{"compound": "cubic diamond (carbon)", "system": "Co(C) defect, net charge +1 per defect, number density 1 x 10^20/cm^3, scattering by free charge carriers excluded", "method": "HSE06 (partly with r2SCAN force constants) + T-matrix and Boltzmann transport", "remark": "the same calculation in r2SCAN missed its lab check on dopants that give free carriers; from a small supercell, whose images affect the defect strongly", "mean phonon-defect scattering rate from the mass change alone (4 THz) [ns⁻¹]": 0.78, "mean phonon-defect scattering rate from the mass change alone (6 THz) [ns⁻¹]": 5.9, "mean phonon-defect scattering rate from the mass change alone (8 THz) [ns⁻¹]": 38, "mean phonon-defect scattering rate from the mass change alone (12 THz) [ns⁻¹]": 370, "mean phonon-defect scattering rate from the mass change alone (16 THz) [ns⁻¹]": 91, "mean phonon-defect scattering rate from the mass change alone (24 THz) [ns⁻¹]": 74}